crystal & symmetry & case & theory & remark & result \\
\hline
WMo8 & #139 & (100) biaxial strain, ε_∥ = +3.6%, ε_⊥ = 0 & EAM (force field) & - & energy relative to the unstrained cell 74.71 meV/atom; mean in-plane stress, positive in tension 19.24 GPa \\
Mo2Pd5Ir & #38 & [100]–[001] shear strain: +3.38% & SevenNet-0 (machine-learned potential) & - & energy relative to the unstrained cell 3.547 meV/atom; shear stress 2.191 GPa \\
Cs2CoS2F & #164 & uniaxially strained by +1.5% along [0001] & DFT (r2SCAN) & - & energy relative to the unstrained cell 1.430 meV/atom; uniaxial stress, positive in tension 1.387 GPa \\
Y2CN2O2 & #164 & biaxial ε_∥ = +1.5%, (0001) plane & DFT (r2SCAN) & - & energy relative to the unstrained cell 3.878 meV/atom; mean in-plane stress, positive in tension 3.140 GPa \\
NaAgYInI6 & R3 & +2% biaxial strain in the (0001) plane, other dimensions held & DFT (r2SCAN) & - & energy relative to the unstrained cell 3.641 meV/atom; mean in-plane stress, positive in tension 0.703 GPa \\
In3AsS3 & #8 & ε = +4.5% along [001], all other strain components zero & AM05 & - & energy relative to the unstrained cell 9.203 meV/atom; uniaxial stress, positive in tension 2.187 GPa \\
VPbO2 & #166 & uniaxially strained by +3% along [1-100] & DFT (PBEsol) & doubtful & energy relative to the unstrained cell -2.449 meV/atom \\
Sr2CuInO3S & #129 & biaxial ε_∥ = +1.6%, (001) plane & LDA+U & - & energy relative to the unstrained cell 4.753 meV/atom; mean in-plane stress, positive in tension 2.983 GPa \\
ordered W0.5Mo0.5S2 & #187 & biaxial ε_∥ = +4.5%, (0001) plane & rev-vdW-DF2 & - & energy relative to the unstrained cell 58.41 meV/atom; mean in-plane stress, positive in tension 10.79 GPa \\
CaAg3Ga2 & #65 & (001) biaxial strain, ε_∥ = +2%, ε_⊥ = 0 & rev-vdW-DF2 & doubtful & energy relative to the unstrained cell 7.269 meV/atom \\
alpha-cristobalite SiO2 & P41212 & +1% biaxial strain in the (001) plane, other dimensions held & non-SCC DFTB (tight binding) & - & energy relative to the unstrained cell 0.622 meV/atom; mean in-plane stress, positive in tension 0.728 GPa \\
B7NP6 & #119 & ε = -3.6% along [001], all other strain components zero & DFT (r2SCAN) & - & energy relative to the unstrained cell 17.68 meV/atom; uniaxial stress, positive in tension -14.52 GPa \\
Cu2ZrP2 & #164 & uniaxially strained by +4.5% along [0001] & PET-OMat-S (machine-learned potential) & - & energy relative to the unstrained cell 13.58 meV/atom; uniaxial stress, positive in tension 6.303 GPa \\
β-Si3N4 & #176 & ε = -2.25% along [11-20], all other strain components zero & DFT (LDA) & - & energy relative to the unstrained cell 6.758 meV/atom; uniaxial stress, positive in tension -9.422 GPa \\
stannite-type CuMn2InSe4 & #121 & biaxial ε_∥ = -1.5%, (001) plane & SevenNet-0 (machine-learned potential) & - & energy relative to the unstrained cell 1.338 meV/atom; mean in-plane stress, positive in tension -0.573 GPa \\
Al2ZrO5 & #63 & biaxial ε_∥ = +1%, (001) plane & DFT (PBEsol) & - & energy relative to the unstrained cell 2.095 meV/atom; mean in-plane stress, positive in tension 3.000 GPa \\
scheelite-type ScVO4 & I41/a & +1.5% biaxial strain in the (001) plane, other dimensions held & PET-OMat-S (machine-learned potential) & - & energy relative to the unstrained cell 5.932 meV/atom; mean in-plane stress, positive in tension 5.625 GPa \\
ordered Si0.5Ge0.25Sn0.25 & #42 & uniaxially strained by +0.5% along [001] & optB88-vdW & - & energy relative to the unstrained cell 0.158 meV/atom; uniaxial stress, positive in tension 0.407 GPa \\
Pb2Cd2S3Te & #6 & ε = +4.5% along [010], all other strain components zero & r2SCAN+SOC & - & energy relative to the unstrained cell 9.727 meV/atom; uniaxial stress, positive in tension 2.222 GPa \\
lithium niobite (LiNbO2) & - & biaxial ε_∥ = +1%, (10-10) plane & SOGGA & - & energy relative to the unstrained cell 1.784 meV/atom; mean in-plane stress, positive in tension 3.554 GPa \\
ordered ZnS0.5Se0.5 & #156 & biaxial ε_∥ = +1%, (0001) plane & OFR2 & - & energy relative to the unstrained cell 1.187 meV/atom; mean in-plane stress, positive in tension 1.409 GPa \\
ordered Hf0.75Ti0.25Ir & #44 & biaxial ε_∥ = -1.5%, (100) plane & MACE-MPA-0 (machine-learned potential) & - & energy relative to the unstrained cell 6.703 meV/atom; mean in-plane stress, positive in tension -3.833 GPa \\
beta-Ga2O3 & C2/m & -1.2% biaxial strain in the (100) plane & DFT (PBEsol) & - & energy relative to the unstrained cell 2.286 meV/atom; mean in-plane stress, positive in tension -2.875 GPa \\
ScGaZnO4 & #160 & biaxial ε_∥ = +1.5%, (0001) plane & SevenNet-0+D3(BJ) (machine-learned potential) & - & energy relative to the unstrained cell 4.127 meV/atom; mean in-plane stress, positive in tension 3.734 GPa \\